Compound & Space group & Functional & Net moment [μB/atom] \\
\hline
Fe$_2$Co$_4$GaSi & P4/mmm & r2SCAN & 1.38 \\
Ra$_2$AlSeBr$_5$ & Cc & r²SCAN+rVV10 & 0.00 \\
CaMnO$_3$ & I4/mcm & r²SCAN+U & 0.00 \\
sphalerite-type CdTe & - & r²SCAN+rVV10 & 0.00 \\
P$_4$O$_9$ & R$\bar{3}$m & r²SCAN+D4 & 0.00 \\
VMn$_2$ & I4/mmm & r2SCAN & 0.00 \\
Hf$_5$CoIn$_3$ & P6$_3$/mcm & r2SCAN & 0.11 \\
LaNiIn$_4$ & Cmcm & PBE & 0.00 \\